First-principles data

[DFT-LDA] In2Al2NAs3 (space group Amm2), neutral In vacancy (next to 2 As and 2 N), 32-atom cell, from the pure elements (remark: doubtful: it includes the strain energy of another functional's geometry): formation energy E_f = 2.05 eV
[r2SCAN meta-GGA] Mg2Y3Au3In (space group Amm2), (010) surface, 6.5 Å film: theoretical band gap = 0.00 eV
[HSE06 hybrid DFT] Ti4WCo3 (space group P4/mmm), (110) surface, 6.4 Å film (remark: doubtful: it includes the strain energy of another functional's geometry): surface energy per unit area = 2.32 J/m2
[r2SCAN meta-GGA] D019 Ir3W(10-11) surface, 12.9 Å thick film: mean density of states in a window of roughly ±0.2 eV centred on E_F = 0.746 states/eV per atom